r2SCAN predicts that the Ni6VGe(112) surface (P4/mmm) (no spin) has a work function of 4.99 eV.
r2SCAN+rVV10 predicts that the W5Se2(001) surface (I4/mmm) has a work function of 4.59 eV.